Simulation summary

amorphous SiO2 with 4.1 OH per nm², O atom (in a molecule with no bond to the surface; bonded to C; one of 2 alike) of intact adsorbed CoCp(CO)2, coverage 0.69 per nm² by r2SCAN on r2SCAN+rVV10 geometries (remark: one small patch, and a learned potential made the glass; the surface is metastable, as it has a lower form) => Bader charge of O (ground state) -1.14 e, Bader charge of O (with the core hole, counting its charge) -0.67 e, adsorbate's gain of Bader electrons with the core hole (which overstates the charge transfer) 0.05, range of the initial-state O 1s shifts over the like atoms (highest less lowest) 0.20 eV